* CdAs2 (#98): HSE06 volume 25.5 Å³ per atom